With GFN1-xTB (tight binding), we obtain for NbW₂MoS₈ (space group Imm2, No. 44) (ε_[001] = -1.5%, uniaxial) (remark: doubtful: the average over energy may be far from the value at the Fermi level itself, and can even change the other way) an electronic DOS in a window of about ±0.4 eV centered on the Fermi energy of 0.363 states/eV per atom.